Computed values

Compound	System	Functional	Remark	Segregation energy from the ninth atomic layer to the fourth atomic layer (between the dimer rows) (negative if favourable) [eV]
clean As-terminated Si(001)-(2×1)	neutral S atom on Si's site, 2.36 nm² cell	rev-vdW-DF2//r²SCAN+rVV10	r2SCAN+rVV10 missed its lab check; may include the trapping of the dopant's carrier; the dopant has lost some of that site's bonds	0.12